According to PET-OMat-S (machine-learned potential), rhombohedral Ga$_{2}$Y$_{5}$N$_{7}$ (R3m) has a formation enthalpy of -1.12 eV atom⁻¹.
According to rigid-ion Morse (force field), orthorhombic Zn$_{2}$MgO$_{3}$ (Imm2) (+2% biaxial strain in the (001) plane) has an average volume per atom of 11.9 A^3/atom.
At the r²SCAN+rVV10 level, monoclinic Pb$_{2}$Lu$_{2}$O$_{7}$ (C2/m) shows a formation enthalpy of -2.19 eV atom⁻¹.
At the DFT-PBEsol level, cubic nickel monoxide (Fm-3m) (+1.6% biaxial strain in the (110) plane, other dimensions held) (remark: not the ground state) shows a D(E) averaged from about 0.2 eV below to about 0.2 eV above E$_{F}$ of 0.704 states/eV per atom, a Fermi velocity averaged over the Fermi surface of 2.770 10⁵ m/s, a near-E$_{F}$ spin polarization of -5.00 % and a maximum local spin moment of 1.396 μB. When unstrained NiO (Fm-3m) is measured, the ordered moment is 2 μB (for Ni, bulk).
At the PBE+U level, trigonal Cr$_{3}$V$_{2}$Ba$_{5}$O$_{14}$ (P3m1) shows an average volume per atom of 14.9 A^3/atom.
At the DFT-PBE level, an atomically thin sheet of Sc$_{2}$SeTe$_{2}$ (+3% uniaxial strain in its plane, at right angles to a shortest lattice vector) shows an E$_{vac}$ − E$_{CBM}$ of 4.64 eV.
At the PBE+D3(BJ) level, trigonal Sn$_{3}$VS$_{4}$Se$_{4}$ (P-3m1) (-2% uniaxial strain along [1-100]) shows a lattice parameter a of 3.607 angstrom, a lattice parameter c of 23.41 angstrom, a crystal density of 5.294 g/cc, a mean nearest-neighbour distance of 2.567 angstrom, a smallest first-neighbour distance of sulfur of 2.554 angstrom and a longest S bond length in the first coordination shell of 2.582 angstrom.
At the DFT-PBE level, rhombohedral FeMn$_{2}$Te$_{3}$ (R32) (-1.5% biaxial strain in the (0001) plane) shows a lattice parameter a of 7.151 angstrom, a lattice parameter c of 16.93 angstrom, a crystal density of 7.289 g/cc, a mean nearest-neighbour distance of 2.700 angstrom, a smallest first-neighbour distance of iron of 2.632 angstrom and a longest Fe bond length in the first coordination shell of 3.173 angstrom.
At the PET-OMat-S (machine-learned potential) level, rhombohedral Ti$_{2}$SiN (R-3m) shows a bulk modulus B$_{0}$ of 164 GPa.
According to DFT-PBE, an atomically thin sheet of Sn$_{2}$MgO$_{3}$ (+4% uniaxial strain along a shortest lattice vector, other dimensions held) has a valence band maximum below the vacuum level of 4.84 eV.
At the PET-MAD-S 1.6 (machine-learned potential) level, rhombohedral InCu (R-3m) shows an energy relative to the P3m1 phase of -72.51 meV atom⁻¹.
At the HSE03 level, trigonal Ge$_{2}$VSbS$_{5}$ (P3m1) (remark: doubtful: the step to a band edge, which was taken from another method's bands, may not hold here) shows a theoretical energy band gap of 0.44 eV.